Computed values

- Al3Os2 in I4/mmm, free-standing 0.88 nm thick (110) film, 4-atomic-layer-thick film: RPBE on rescaled r²SCAN geometries (remark: this method missed its lab check on elements' work functions) work function 4.65 eV
- indium zinc oxide (amorphous, 1 In per 3 Zn), Zn atom (bonded to 4 O; 2.29 Å from the defect) at interstitial H (charge -1; as a hydroxyl; nearest metals Zn at 2.3 Å, Zn at 2.5 Å, Zn at 2.7 Å, In at 2.7 Å and In at 2.7 Å): r2SCAN (remark: not checked against measurements; a learned potential made the glass; it may ionize in a larger cell; metals trap two of the electrons, and in HSE06 such forms are almost never as stable as charge +1; without the cell's charged background, about 0.2 eV higher per unit of positive charge; with the core hole its sign may differ) initial-state Zn 1s binding-energy shift (relative to its element's mean in the defect-free film) -0.13 eV, initial-state Zn 1s binding-energy shift (relative to the same atom without the defect) -0.02 eV
- HfFI3 + HF → HfF2I2 + HI (gas-phase protonolysis): ωB97X-D3(BJ) Hf-I distance (reacting bond in the first reactant) 2.65 Å, Hf-I Mayer bond order (reacting bond in the first reactant) 1.21, Hirshfeld charge on the Hf in the first reactant 0.55 e, H-F distance (reacting bond in the second reactant) 0.93 Å, H-F Mayer bond order (reacting bond in the second reactant) 0.97
- Rh atom inserted into amorphous In2O3, mean of per-cell minimum-energy sites: r2SCAN (remark: not checked against measurements; a learned potential made the glass; charge or spin leaves the guest in some cells; a charge between them is left out, as it didn't stay on the guest; inside a band) transition level above valence band (+3/-1) 1.42 eV
- zirconium disilicide in Cmcm, Pt diffusing by the vacancy mechanism, substitutional on the Si site, bound to V_Si, lattice parameters c < a < b: RPBE on r²SCAN geometries (remark: the same calculation in r2SCAN missed its lab check) activation energy of diffusion at a fixed vacancy concentration 1.87 eV
- near-interface Ge dangling-bond defect backed by one Ge and two Si at SiO2 on relaxed Si0.25Ge0.75(001), 0.9 Å into the Si0.25Ge0.75 from interface 1, total charge 0, reaction: among the atoms of Ge• + HCl, a step that breaks Cl-H and forms Ge-H and Si-Cl: HSE06 (remark: one path at one site in one model; only one step of a longer route, starting from an intermediate; not checked against measurements) energy of the initial state relative to the neutral dangling bond alone and HCl in the gas 0.38 eV
- indium gallium oxide (amorphous, 2 In per 1 Ga), O atom (bonded to 2 In and 1 Ga; 2.45 Å from the defect) at interstitial H (charge -1; as H on metal; nearest metals In at 1.9 Å, In at 2.3 Å, Ga at 3.0 Å, Ga at 3.1 Å and In at 3.2 Å): r2SCAN (remark: such values missed their lab check; a learned potential made the glass; usually not the lowest form at this charge) quadrupole coupling C_Q of ¹⁷O 5.56 MHz, field-gradient asymmetry η 0.58
- TiB2 in P6/mmm, AlB2-type structure: r2SCAN Bader charge of B (on the site beside 3 B) -0.76 e, Bader charge of Ti (on the site beside 12 B) 1.52 e
- the gas-phase ligand exchange Ir(cod)Cp + AlCl3 → Ir(cod)Cl + AlCpCl2, cod: 1,5-cyclooctadiene: PW6B95-D3(BJ)//ωB97X-D3(BJ) (remark: not checked against measurements) reaction enthalpy at 298 K 141.2 kJ/mol
- the reaction MoH2Cp2* → MoH2(Cp)* + (Cp)* on Mo/N-terminated β-Mo2N(001): harmonic transition-state theory on r²SCAN+rVV10//rev-vdW-DF2 (remark: the same calculation in rev-vdW-DF2 missed its lab check on barriers; an adsorbate's ring lies on the surface, and has nearly left its metal; it probably has a faster way to split) log10 of the forward rate constant in s⁻¹ (200 °C) 11.9, log10 of the forward rate constant in s⁻¹ (300 °C) 12.2, log10 of the forward rate constant in s⁻¹ (400 °C) 12.4
- HfZrO4 in Pc, C on O's site next to F on O's site, polar orthorhombic phase, Hf and Zr in alternate (001) planes, charge -2, spin 1/2, on the O site with 1 Hf and 2 Zr at a mean 2.11 Å and the O site with 2 Hf and 2 Zr at a mean 2.19 Å, about C1 symmetry, nucleus: Hf with 7 O at 2.05 to 2.26 Å, 3.23 Å from the atom with the most spin: DD-PBE0 on HSE06 geometries (remark: hardly checked against measurements for such a metal; the isotropic part lacks core polarization) isotropic ¹⁷⁷Hf hyperfine coupling a -7.85 MHz, axial ¹⁷⁷Hf hyperfine coupling b (A∥ = a + 2b) 2.96 MHz
- a 6-atom Fe cluster on α-cristobalite SiO2(101) with 4.9 single silanols per nm²: r²SCAN+rVV10 (remark: this method missed its lab check; reactions weren't searched for, so a lower one may exist) energy of a form that breaks surface bonds, relative to the lowest intact form -1.00 eV
- GaN(0001) with NH2 (θ = 3/4) and NH3 (θ = 1/4) coadsorbed on separate top-layer Ga atoms, C atom (in CHO2, which has no bond to the surface; bonded to H and 2 O) of reacted HCOOH (split into CHO2 (with no bond to the surface) and H (on N)), at a coverage of 0.95/nm²: PBEsol ΔSCF on r²SCAN+rVV10 geometries (remark: its lab check passed, but had no case like this; the slab has an unscreened polarization field; the slab's own field lowers the top's lines by roughly 0.2 eV against the substrate's; other products may be lower; less sure, as electrons probably drifted into a level that the hole pulls down) core-level C 1s binding energy (from the vacuum level of the adsorbate-free surface, calibrated to one measured line) 291.54 eV
- zirconium nitride in Fm-3m, strained along the (111) plane normal, no lateral cell relaxation: r2SCAN distance between the Zr-N neighbours that the load stretches most (at 0% tensile strain) 2.293 Å, distance between the Zr-N neighbours that the load stretches most (at 1.2% tensile strain) 2.302 Å, distance between the Zr-N neighbours that the load stretches most (at 3% tensile strain) 2.316 Å, distance between the Zr-N neighbours that the load stretches most (at 6% tensile strain) 2.340 Å, distance between the Zr-N neighbours that the load stretches most (at 9% tensile strain) 2.364 Å, distance between the Zr-N neighbours that the load stretches most (at 12% tensile strain) 2.388 Å
- amorphous In-Ga-Zn oxide (In:Ga:Zn = 2:1:2), nearest metal to an H on metal at an O vacancy holding one H (charge -1; with two electrons trapped on metals): LAK on r²SCAN geometries (remark: such values missed their lab check, which had only other elements; a learned potential made the glass; most sites may ionize in a larger cell; some sites aren't minima in HSE06; some sites include a lasting rearrangement of the glass; most sites are probably less stable than at charge +1) size of the quadrupole coupling C_Q of ¹¹⁵In (mean over 10 sites where that is In) 272 MHz, size of the quadrupole coupling C_Q of ¹¹⁵In (lowest of 10 sites where that is In) 156 MHz, size of the quadrupole coupling C_Q of ¹¹⁵In (highest of 10 sites where that is In) 495 MHz, scatter (1σ) of the size of the quadrupole coupling C_Q of ¹¹⁵In (over 10 sites where that is In) 109 MHz, size of the quadrupole coupling C_Q of ¹¹⁵In (mean over the 3 sites where it's bonded to 4 O and 1 H) 315 MHz, size of the quadrupole coupling C_Q of ¹¹⁵In (mean over the 7 sites where it's bonded to 5 O and 1 H) 254 MHz
- wurtzite GaN co-doped with Be (25% of cation sites) and Ge (25% of cation sites), zero pressure, one Ga24Be12Ge12N48 SQS: r2SCAN (remark: not checked against measurements) longitudinal sound speed along c at open circuit 8.57 km/s